Compound, Case, Functional, Remark, Relative energy with respect to the polar structure [meV per 5-atom cell]
single quintuple layer of Ga2SSe2 in the α-In2Se3 type with S-Ga-Se-Ga-Se atomic sheets from the bottom, "AbBaC-stacked and polar, not strained to the reference, which is the polar form with its tetrahedral metal below", r2SCAN, not checked against measurements, 1.63
an α-In2Se3-type monolayer of In2S3, "at -4% biaxial strain, in a form with sixfold metals and the middle anion off-centre, on the polar form's lattice", r2SCAN, not checked against measurements, -97.34